Calculated properties

We ran DFT (PBEsol) on NaBeAs (P63/mmc) (-1% biaxial strain in the (10-10) plane) (remark: without LO-TO splitting) and found that its highest optical phonon frequency at Γ is 597 cm-1.
When V7Ag (Im-3m) is calculated with PET-OMAD-S (machine-learned potential), the longitudinal sound velocity v_l (polycrystalline) is 5.778 km s⁻¹, the v_t (polycrystal) is 2.641 km s⁻¹ and the elastic-constant Debye temperature T_D is 373.2 K.
When PtNi3Ge2 (P-6m2) is calculated with LAK, the calculated band gap is 0.00 eV.
When Ca5PdAg4 (P4/mmm) is calculated with DFT (LDA), the atomic volume is 22.2 Å3/atom.
When intermetallic Ca2Zn4AlGa3 (C222, #21) (using the Ca2Zn4AlSn3 cell parameters) is calculated with DFT (PBEsol), the calculated band gap is 0.00 eV.
We ran rSCAN on A15 Nb3Si (Pm-3n, #223) (+1.2% biaxial strain parallel to (111)) and found that its calculated band gap is 0.00 eV. In the lab, unstrained Nb3Si (A15, Pm-3n) shows a band gap of 0 eV (a metal, no gap).
When the platinum copper fluoride PtCuF4 (Immm, #71) (+3% uniaxial deformation along [100]) is calculated with r2SCAN+D3(BJ), the electronic DOS in a window of about ±0.2 eV centered on the Fermi energy is 0.267 states/eV per atom, the spin polarization ratio near the Fermi energy is -79.15 % and the highest spin moment of any atom is 0.593 μ_B.
When Hf4C2AsSe (P-6m2, #187) is calculated with SevenNet-0 (machine-learned potential), the K_0 is 156 GPa.
When Al2B3P4As (R3m, #160) (-3% biaxial strain parallel to (0001)) is calculated with r2SCAN0, the calculated direct band gap is 2.859 eV.
When beta-GaS (-1.5% uniaxial deformation along [11-20]) is calculated with CHGNet 0.3.0+D3(BJ) (machine-learned potential), the strain energy is 0.908 meV/atom and the axial stress under uniaxial loading (tensile positive) is -0.813 GPa.
When intermetallic WMnFeGa (F-43m, #216) is calculated with MACE-MPA-0 (machine-learned potential) (remark: without LO-TO splitting), the highest optical phonon frequency at Γ is 253 cm-1.
When intermetallic Ti2CoAl4 (Cm, #8) is calculated with DFT (LDA), the calculated band gap is 0.00 eV.